Computed values

1. tetragonal Ge1 Hf1 V1(100) surface (P4/nmm), 14.6 Å film: r2SCAN+SOC work function Φ 4.2 eV
2. monoclinic N3 Nb2 Ta1 (P2₁/m): DFT-r2SCAN mean density of states in a window of roughly ±0.4 eV centred on EF 0.181 states/eV per atom
3. Ge1 Zr2, (101) thin film, about 10 Å thick: DFT (LDA) computed band gap Eg 0.0 eV
4. CrCu7 (Fm-3m): DFT-r2SCAN unit-cell edge length a 7.260 Å